DFT results

## Cr1 O4 Ta1 [Cmmm, #65], (100) surface, 13.0 Å film
optB88-vdW results
highest spin moment of any atom: 2.846 Bohr magnetons

## ordered Ge$_{0.5}$Si$_{0.5}$CrTe$_3$ [R3, #146]
vdW-DF2 results
highest spin moment of any atom: 3.285 Bohr magnetons

## ordered PbHf$_{0.2}$Ti$_{0.8}$O$_3$ [Cm, #8], neutral V$_{Pb}$ center (site 4 of 5), 25-atom cell
PBEsol+U results
highest spin moment of any atom: 0.001 Bohr magnetons

## ordered W$_{0.5}$Mo$_{0.5}$S$_{1.5}$Se$_{0.5}$ [P3m1, #156], Sb$_{Mo}$ center, 1 in 4
PBE+D3(BJ) results
highest spin moment of any atom: 0.200 Bohr magnetons